Compound, Symmetry, System, Method, Orientationally averaged κph at T = 300 K from the BTE with HSE06 force constants [W m⁻¹ K⁻¹], Lowest directional lattice thermal conductivity at 300 K from the Boltzmann transport equation with HSE06 [W m⁻¹ K⁻¹], "Lattice thermal conductivity anisotropy ratio κ_max/κ_min at 300 K (BTE, HSE06)", "Mean relative phonon linewidth at 300 K (BTE, HSE06) [%]", "Relative coherence contribution to the lattice thermal conductivity at 300 K (BTE, HSE06) [%]"
trigonal SrGeTeO6, "P312, trigonal", temperature: 300, Boltzmann equation in the hybrid HSE06, 10.23, 5.49, 2.29, 1.00, 2.00
orthorhombic PtGeS, "Pca21, orthorhombic", temperature: 300, Boltzmann equation in the hybrid HSE06, 27.98, 24.18, 1.29, 0.20, 0.00